Simulation summary

Task: estimate the DFT-r2SCAN result for the (202̄1) trigonal K₂Mg₂O₇Si₂ surface (space group P3̄1m).
Answer: surface energy σ 0.85 J/m^2

Q: What does DFT-HSE06 give for tetragonal AlCuMg₂S₄ (space group I4̄2m)?
A: The calculated minimum direct band gap is 3.48 eV.

Q: What does DFT-r2SCAN give for the (210) antiperovskite InNSc₃ surface?
A: The work function Φ is 3.33 eV.

Q: What does DFT-HSE06 give for tetragonal O₃PbTi (space group P4mm)?
A: The calculated minimum direct band gap is 3.56 eV.

Task: estimate the DFT-r2SCAN result for orthorhombic C₂NiPu (space group Amm2).
Answer: TDDFT absorption depth at 30.4 nm 14.5 nm, TDDFT absorption depth at 58.4 nm 9.1 nm, TD-DFT reflectivity R at λ = 30.4 nm 2.15 % and TD-DFT reflectivity R at λ = 58.4 nm 7.4 %

Task: estimate the DFT-r2SCAN result for V2MoOs (space group Fm-3m).
Answer: net magnetic moment μ 0.00 Bohr magnetons per atom

Q: What does DD-RSH-CAM give for wurtzite CSi?
A: The calculated electronic band gap is 3.44 eV.
In the lab, it shows a band gap of 3.2 eV (2H).

Task: estimate the r²SCAN with independent particles and HSE06's gap, at long wavelengths result for rhombohedral Sb₃ScTe₆ (space group R3̄m).
Answer: independent-particle birefringence Δn in the long-wavelength limit 0.316 and long-wavelength refractive index (IPA) 5.01

Task: estimate the DFT-r2SCAN result for rhombohedral Mo₂Ti₂V (space group R3̄m).
Answer: D_calc 7.30 g/cc, decomposition energy ΔEd (compound minus competing phases) 41 meV atom⁻¹, E_coh per atom 5.13 eV/atom and Fermi-level density of states 1.10 per eV per atom

Q: What does AMSET without the carriers' screening of phonons (r²SCAN's bands fitted to HSE06's, with spin-orbit coupling) give for Cs2AgTaTe4 (space group Fddd)?
A: The μp at 900 K from AMSET is 1 cm2/V·s, the p-type PF_max (AMSET, 900 K) is 2.9 μW/(cm K²), the thermoelectric power from AMSET for 10¹⁹ holes/cm³ at 900 K is 513 μV K⁻¹, the maximum p-type thermoelectric figure of merit at 900 K (assumed κL) is 0.23, the AMSET hole mobility along the second-best axis at 900 K is 1 cm2/V·s and the 1/τ_POP (holes, pure crystal, 900 K) is 647.2 per ps.

Q: What does strained cells' stresses (r²SCAN+rVV10) give for tetragonal AlInLi₂Se₄ (space group I4̄)?
A: The longitudinal (P-wave) modulus fed into AMSET is 62 GPa.

Q: What does DFT-HSE06 give for rhombohedral AlAuS₂ (space group R3̄m)?
A: The calculated minimum direct band gap is 3.06 eV, the D_calc is 6.15 g/cc and the decomposition energy ΔEd (compound minus competing phases) is -36 meV atom⁻¹.